Computed values

| Compound | Symmetry | Case | Functional | Result |
|---|---|---|---|---|
| RuPtNiAl3 | P4mm | - | SevenNet-l3i5 (machine-learned potential) | compression modulus 178 GPa |
| In₂BiSbS₂ | #8 | uniaxial [010] strain of -1% | HSE06+D3(BJ) | calculated VBM–CBM gap 1.25 eV |
| ZnTl₂SiP₄ | #121 | - | MACE-MPA-0+D3(BJ) (machine-learned potential) | c44 33.93 GPa; Poisson's ratio (Voigt–Reuss–Hill average) 0.345; longitudinal wave speed c_L in a polycrystal 4.519 km s⁻¹; v_t (polycrystal) 2.198 km s⁻¹; θ_D from the mean sound velocity 260.2 K |
| molybdenum dinitride (MoN₂) | #227 | - | PET-MAD-S 1.6 (machine-learned potential) | lowest q = 0 optical phonon frequency ν_opt (minus sign if imaginary) -64.58 cm-1 |
| RuIr₅ | #65 | biaxially strained by +2% in the (001) plane | PBEsol+DMFT | calculated VBM–CBM gap 0.00 eV |
| In₂Te | #164 | - | GGA-PBEsol | electronic DOS in a window of about ±0.2 eV centered on the Fermi energy 0.348 states/eV per atom |
| AgAlGeSe₄ | #82 | - | GGA-PBEsol | compression modulus 36 GPa |
| Ti₂NiAg | #123 | same cell size and shape as Sc₂NiAg | BEEF-vdW | net magnetization 0.62 μ_B/atom |